Q: What does GGA-PBE give for MnFe4 (I4/mmm, no. 139) (+1% biaxial strain in the (001) plane) (remark: doubtful)?
A: The atomic volume is 11.5 Å3/atom.

Q: What does r²SCAN give for RbIn3Se2 (P6/mmm, no. 191)?
A: The atomic volume is 29.4 Å3/atom.

Task: estimate the PET-MAD-S 1.6 (machine-learned potential) result for TaVS5 (I4mm, no. 107).
Answer: softest optical mode frequency at q = 0 (negative if unstable) -89.78 1/cm

Task: estimate the GFN1-xTB (tight binding) result for PtSSe (Cm, no. 8) (P3m1 order) (remark: doubtful: it relaxed to a cell whose proportions differ from the given one's by over 8%).
Answer: density of states within about 0.4 eV of the Fermi energy 0.108 states/eV per atom

Q: What does PET-OMat-S (machine-learned potential) give for MgGeSi2P4 (I-4, no. 82)?
A: The softest optical mode frequency at q = 0 (negative if unstable) is 101.7 1/cm.

Q: What does GGA-PBEsol give for HfTiO4 (Pmma, no. 51) (Pmma order with 0% unlike pairs)?
A: The calculated bandgap energy is 3.37 eV.
In the lab, HfTiO4 (orthorhombic, Pbcn) shows an optical gap of 3.42 eV (nanostructure, nanocrystalline sputtered film, allowed indirect transition, optical transmission).

Q: What does r²SCAN give for Ge2VSbTe5 (P3m1, no. 156) (remark: doubtful: it includes the strain energy of another functional's geometry)?
A: The E_form is -0.15 eV per atom.

Task: estimate the LAK result for a sheet of HfTiAs2Br2 (+2% biaxial strain in its plane) (remark: doubtful).
Answer: IP 5.58 eV